zinc blende GaN with Li on 16.7% of the cation sites and Ta on 16.7% of the cation sites (stress-free, one quasi-random Ga32Li8Ta8N48 cell) was studied in r2SCAN+rVV10, where its CN_eff(Ga) equals 3.8, its average bond length lav of Ga equals 1.941 Å, its CN_eff(Ta) equals 3.9, its average bond length lav of Ta equals 1.940 Å, its CN_eff(Li) equals 3.7 and its average bond length lav of Li equals 2.034 Å.
GaN:Li,Si (8.33 and 16.7 cat%, respectively), layered hexagonal structure with the layers fixed flat (stress-free, one quasi-random Ga36Si8Li4N48 cell) was studied in r2SCAN+rVV10, where its CN_eff(Ga) equals 3.7, its average bond length lav of Ga equals 1.938 Å, its CN_eff(Si) equals 4.1, its average bond length lav of Si equals 1.817 Å, its CN_eff(Li) equals 4.1 and its average bond length lav of Li equals 2.028 Å.